DFT results

Q: What does r2SCAN+rVV10 give for a free-standing ZrO2 slab (parent phase: polar orthorhombic Pca21, orientation: (011), cation layers: 8) (polar c axis, 3 O replaced with F (2 F per O) on each face of a 38 Å² surface cell) (remark: not checked against measurements)?
A: The mean bond length of F bound to 1 cation (at the polarization's positive face) is 1.93 Å, the mean Bader charge of F bound to 1 cation (at the polarization's positive face) is -0.70 e, the average M–F_2c bond length on the positive polar face is 2.15 Å, the avg. Bader charge of F (CN = 2, +P surface) is -0.76 e, the average M–O_3c bond length on the positive polar face is 2.11 Å and the avg. Bader charge of O (CN = 3, +P surface) is -1.29 e.

Q: What does HSE06 give for P on Si's site next to P on Si's site in α-quartz SiO2 (space group P3221) (charge +1, spin 1/2, about C1 symmetry) (remark: this charge is never the stable one)?
A: The total net spin on oxygen atoms is 0.44 electrons, the total net spin on phosphorus atoms is 0.55 electrons and the total net spin on silicon atoms is 0.01 electrons.

Task: estimate the r2SCAN on r2SCAN+rVV10 geometries result for a Cl atom (no bond to the surface; accepting 3 H bonds from O) of reacted SiMeCl3 (split into CH3Cl2Si (on O) and Cl (with no bond to the surface)) on OH-terminated amorphous Al2O3 (7.2 OH nm⁻²) (coverage = 0.90/nm2) (remark: one small patch, and a learned potential made the glass; the surface is metastable, as it has a lower form; other products may be lower).
Answer: ground-state Bader charge of Cl -0.74 e, Bader atomic charge q(Cl) in the core-hole final state, hole charge counted 0.04 e and Bader electron gain ΔN of the adsorbate in response to core ionization (overestimates the transferred charge) 0.19

Task: estimate the r2SCAN result for an O atom (bonded to 4 Zn; 3.78 Å from the defect) at interstitial H (charge -1; as H on metal; nearest metals Zn at 1.7 Å, Zn at 1.7 Å, Zn at 1.8 Å, Zn at 2.8 Å and In at 3.2 Å) in a-InZnO (In:Zn = 1:2) (remark: not checked against measurements; a learned potential made the glass; it may ionize in a larger cell; usually not the lowest form at this charge; without the cell's charged background, about 0.2 eV higher per unit of positive charge; with the core hole its sign may differ).
Answer: initial-state O 1s core-level binding energy shift relative to the O average in the defect-free film 0.46 eV and initial-state O 1s core-level binding energy shift relative to the same atom in the defect-free structure 0.02 eV

Q: What does r2SCAN+rVV10 give for the reaction SiHCl3(g) → SiHCl2* + Cl* (dissociative adsorption; the two halves go to the two atoms of one dimer) at whichever two nearby dimer atoms give the lowest path (bare Si and bare Si) on clean Si(001) 2×1 surface, four-dimer cell (1.18 nm² surface cell)?
A: The transition-state interatomic distance of the Si–Si bond made in the reaction is 3.05 Å, the R(Cl-Si) in the transition-state geometry, new bond is 2.40 Å, the TS bond length of the Si–Cl bond that is cleaved is 2.16 Å and the lower bound on ν_imag at the transition state is 83 cm-1.

Q: What does rev-vdW-DF2 give for Se vacancy in freestanding monolayer 1T-ZrSe2 (remark: depends on the cell's size; not checked against measurements)?
A: The formation energy in the neutral charge state (μ_Se from bulk Se) is 2.20 eV, the E_f (q = 0, Zr-rich) is 0.25 eV and the E_f (q = 0, Se-rich) is 2.20 eV.

Task: estimate the a collision-limit estimate on ωB97M(2)//PBE0-D3(BJ) result for the gas-phase reaction PH2(NEt2) → PH2 + NEt2 (remark: not checked against measurements).
Answer: log10(k∞,max/s⁻¹) at 200 °C -11.8, log10(k∞,max/s⁻¹) at 300 °C -6.4 and log10(k∞,max/s⁻¹) at 400 °C -2.7

Q: What does optB88-vdW//rev-vdW-DF2 give for *SiHCl → *SiCl + *H over Ir(111) (remark: the same calculation in rev-vdW-DF2 missed its lab check; the saddle is mainly another motion than the bond's breaking)?
A: The activation energy from the adsorbed reactant is 0.18 eV.

Task: estimate the rev-vdW-DF2 on r2SCAN+rVV10 geometries result for the reaction Si-O + H2 → Si-H + H-O of one molecule with one Si-O bond in OSG (SiCOH) with one methyl group per Si atom (modeled as Si22C22O33H66) (one site picked for a low-lying TS, d(Si–O) = 1.63 Å, ∠Si–O–Si = 132°, attacked Si bound to 3 O + 1 C, leaving O to 2 Si) (remark: barely checked against measurements; the glass is a bond-switching model; probably about 0.2 eV too low, to judge by coupled cluster on molecules).
Answer: ΔE‡ (relative to the separated gas molecule and glass) 2.35 eV and Ea (from the molecule's lowest state next to the bond) 2.47 eV

Q: What does rev-vdW-DF2 give for HCHO_ads on platinum (111)?
A: The ΔE_ZPE upon adsorption is 0.09 eV, the net atoms-in-molecules (AIM) charge of the adsorbate is -0.30 e, the adsorbate-induced work function change, one adsorbate per 1.29 nm² is -0.29 eV and the highest adsorbate normal-mode frequency (harmonic approximation) is 3005 cm-1.

Q: What does LDA give for ZrO2:Ba (6.25 cat%) in the monoclinic P21/c phase with compensating V_O on 3.12% of sites (epitaxially strained to the (001) plane of the polar phase at 0% biaxial strain, in its own lowest-energy orientation, single Zr30Ba2O62 SQS) (remark: not checked against measurements)?
A: The shortest edge length of the pseudo-cubic unit cell is 5.012 Å, the intermediate pseudocubic lattice parameter is 5.248 Å and the long-axis lattice parameter of the pseudocubic cell is 5.254 Å.

Task: estimate the r2SCAN result for the C_N defect in beta-Si3N4 (most favourable atomic arrangement for each defect charge) (remark: not checked against measurements).
Answer: relaxation volume of the defect with charge 0 4.1 Å³